DFT results

Task: estimate the PBEsol result for Ni2MnHg (Fm-3m).
Answer: magnetic moment 1.11 μB per atom